film of nickel disilicide (111) on boron phosphide (111)B, coincidence cell 2
functional: r2SCAN+rVV10 with HSE06 band edges
remark: this method failed a lab check: a barrier's change between two metals on one substrate
n-type Schottky barrier: 1.16 eV
p-type Schottky barrier: 0.791 eV

Cd₂SeTe (001) contacted by titanium
functional: r2SCAN with HSE06 band edges
remark: this method failed a lab check: a barrier's change between two contacts on one III–V crystal; this method failed a lab check: a barrier's change between two nitrides or other such compounds on Si or Ge
n-type Schottky barrier: -0.0854 eV
p-type Schottky barrier: 1.18 eV